First-principles data

CuMnTe₄ in P2/m
functional: r²SCAN+rVV10
E_form: -0.19 eV/atom

Hf₆CN₂ in P3̄1m
functional: DFT-r2SCAN
E_form: -1.16 eV/atom

Au5Ga2 in Pnma
functional: DFT-r2SCAN
E_form: -0.11 eV/atom

La6Sn3O2 in C2/m
functional: DFT-r2SCAN
E_form: -1.49 eV/atom